MgZnCdSnSe4 (I-4)
functional: PBEsol
electron band mass: 0.51 m₀

Zn2CdS2Se (Cmc21)
functional: PET-OMAD-S (machine-learned potential)
mean atomic volume: 22 Å³/atom

BeZn4S3Se2 (R3m)
functional: MACE-MPA-0 (machine-learned potential)
formation energy from the elements: -0.8 eV/atom

ScAgS2 (R-3m)
functional: optB86b-vdW
formation energy from the elements: -1.3 eV/atom

MgAg2GeS4 (P-42m)
functional: r²SCAN
harmonic mean of the directional hole effective masses: 1.438 m₀

Cu2ZnCl4 (P-42m)
functional: PBEsol
elastic Debye temperature θD: 211.0 K

KNa2AsO4 (I-42m)
functional: LDA
formation energy from the elements: -1.9 eV/atom

Ni2AuGa (P4/mmm), -2.4% biaxial strain in the (001) plane
functional: r2SCAN-L
computed bandgap: 0.0 eV